Crystal  Functional  Remark  Single-path hopping rate in the most favorable direction at 100 °C [s⁻¹]  Single-path hopping rate in the most favorable direction at 250 °C [s⁻¹]  Single-path hopping rate in the most favorable direction at 400 °C [s⁻¹]
lone Ru ad-atom on Ni(111)  transition-state theory on r2SCAN+rVV10 with RPBE's prefactor  this method missed its lab check on barriers; only a scale, as the barrier is under 3 kT  1.6e+11  3.3e+11  4.9e+11